Calculated properties

crystal & symmetry & case & theory & result \\
\hline
Ba-La-Co-Cu compound Ba3La6CoCu2 & P-31c, #163 & - & PBEsol & ΔHf 0.06 eV per atom \\
MgScNO & Pbcm, #57 & at 4.5 GPa & HSE06 & maximum first-shell bond length around nitrogen 2.178 angstrom; (V − V0)/V0 -2.801 % \\